Calculated properties

formula & space group & theory & mean energy of a set of vacancies with the RPA's correction [eV] \\
\hline
LiTiPt$_{2}$ intermetallic & Fm$\bar{3}$m, #225 & r2SCAN with the RPA's correction & 1.25 \\
CsCl-type FeCo & - & r2SCAN with the RPA's correction & 1.74 \\
ScPt$_{2}$Al intermetallic & Fm$\bar{3}$m, #225 & r2SCAN with the RPA's correction & 0.84 \\
MnP-type palladium monosilicide & - & r2SCAN with the RPA's correction & 1.00 \\